Calculations on a stack of pseudomorphic Si on Si0.75Ge0.25(001) (IF1) with HSE06 hybrid DFT (remark: this method missed its lab check) yield a valence band offset (VBM of Si0.75Ge0.25 less that of Si) of 0.16 eV.
With PBEsol on HSE06 geometries, we obtain for As on Si's site next to N on C's site in 4H-SiC (P63mc) (4H polytype, charge +1, spin 1/2, on the hexagonal site of C and the quasi-cubic site of Si, about Cs symmetry, nucleus: C with 4 Si at 1.86 to 1.90 Å, 4.67 Å from the atom with the most spin, mean of 2 alike) an A_iso(¹³C) of 15.9 MHz, an axial component b of the carbon-13 hyperfine tensor (A∥ = a + 2b) of 1.10 MHz and an atomic spin population (Voronoi partitioning) of 0.014 electrons.
With HSE06 hybrid DFT, we obtain for the vacancy-hydrogen pair (V_O–H_i) in ordered Hf0.5Zr0.5O2 (#7) (polar orthorhombic phase, Hf and Zr in alternate (001) planes, charge -2, spin 1/2, on the O site with 1 Hf and 2 Zr at a mean 2.11 Å, about C1 symmetry, nucleus: O with 2 Hf at 2.02 to 2.08 Å and 1 Zr at 2.15 Å, 3.24 Å from the atom with the most spin) a ¹⁷O HFC principal value A_ii (lowest in magnitude) of -4.39 MHz, a principal component of A(¹⁷O) with the second-largest magnitude of -4.65 MHz, a principal component of A(¹⁷O) with the largest absolute value of -18.9 MHz and a core-polarization contribution to the ¹⁷O isotropic hyperfine coupling constant of 3.35 MHz.
Calculations on a regular Si-Si bond + H near the SiO2/Si(001) interface (model 2) (in the silicon, 1.9 Å away from interface 1) with r2SCAN meta-GGA (remark: one site in one model; the passivant doesn't stay bonded at the defect; the defect moves or rebonds away from this site; includes a wider rearrangement of the stack; the same calculation in HSE06 missed its lab check) yield a +1/0 trap level above the silicon valence band edge of 0.41 eV and a 0/-1 trap level above the silicon valence band edge of 0.65 eV.
With r2SCAN+rVV10, we obtain for wurtzite AlN co-doped with Ca (8.33% of cation sites) and Hf (8.33% of cation sites) (fully relaxed, single Al40Ca4Hf4N48 SQS) a mass per unit volume of 4.055 g cm⁻³, an effective polar phonon frequency perpendicular to c of 618 cm^-1 and an effective frequency of polar phonons polarized along c of 541 cm^-1.
With r2SCAN+rVV10//rev-vdW-DF2, we obtain for the O-transfer step from adsorbed WOCl to the W(110) surface, WOCl* → WCl* + O* (remark: the same calculation in rev-vdW-DF2 missed its lab check) a barrier height from the adsorbed reactant to the transition state of 0.92 eV.
Calculations on the gas-phase dissociation S(OH)(OEt) → S(OH) + OEt with ωB97M-V//ωB97X-D3(BJ) (remark: not checked against measurements; a structure keeps a stray imaginary mode) yield a dissociation energy at 0 K of 2.72 eV.
Calculations on an F atom (bonded to Si; one of 2 alike) of intact adsorbed SiF4 on (-111)-oriented monoclinic HfO2 after surface hydroxylation (2.3 × 10¹⁴ terminal and 2.3 × 10¹⁴ bridging OH groups/cm²) (0.76 nm⁻² coverage) with r2SCAN+rVV10 yield a r(F-Si) of 1.62 Å and a height relative to the topmost heavy atom of the surface before adsorption of 2.1 Å.